Simulation summary

## (100)-oriented tetragonal Nb<sub>3</sub>Ru<sub>4</sub>Cu surface in I4/mmm, 4.4 Å slab
HSE06 results
computed energy band gap: 0.00 eV

## orthorhombic ordered Mg<sub>0.4</sub>Cd<sub>0.2</sub>Zn<sub>0.4</sub>Se in Imm2
N12 results
computed energy band gap: 1.42 eV

## TiNb3C2P2 in P3m1, (11-20) surface, 8.1 Å film
r²SCAN results
computed energy band gap: 0.00 eV

## monoclinic Pd<sub>3</sub>CuAgSb in Pm
r²SCAN results
computed energy band gap: 0.00 eV

## Ru2AlSi in P4/mmm, (110) surface, 4.1 Å film
HSE06 results
computed energy band gap: 0.00 eV

## tetragonal antiperovskite Li<sub>2</sub>HOCl, 2D sheet, thickness of 2 layers
r2SCAN+D3(BJ) results
remark: doubtful
computed energy band gap: 0.81 eV

## In4GaTe4Se in Imm2
PBEsol results
computed energy band gap: 0.00 eV

## stillwellite-type lead borophosphate
RS-DDH results
computed energy band gap: 7.00 eV